First-principles data

amorphous InGaZnO4 quenched at 3 K/ps, H atom (neighbours Ga at 1.72 Å (which has 3 O), In at 1.91 Å (4 O); nearest O at 2.51 and 2.55 Å; H at 2.27 Å) at an O vacancy holding two H (charge 0; as two H on metals; the missing O was bonded to 2 In, 1 Ga and 1 Zn; nearest metals Ga at 1.7 Å, Zn at 2.0 Å, In at 2.2 Å, In at 2.6 Å and Zn at 3.3 Å) by HSE06 on r2SCAN geometries (remark: such values missed their lab check, which had only other elements; a learned potential made the glass) -> ²H C_Q 0.053 MHz, asymmetry parameter η of the electric field gradient tensor 0.53